GGA-PBE predicts that B₂NP (P4̄m2, #115) has an energy of mixing from BP and BN in the F-43m structure of 528.7 meV/atom.